DFT results

GGA-PBEsol gives the (001) surface of MgSnSi2O6 [C2/c] (5.1 Å film) an electron affinity of 2.43 eV.
revTPSS gives the AcMgO6Re(11-20) surface [P312] (7.9 Å thick layer) an electron affinity of 5.04 eV.
HISS+SOC gives the AgAsIn2Se2(100) surface [I-4m2] (8.5 Å thick layer) an electron affinity of 4.52 eV.
r2SCAN+D3(BJ) gives the (110) surface of Mg2V2O7 [C2/m] (5.0 Å film) an electron affinity of 4.67 eV.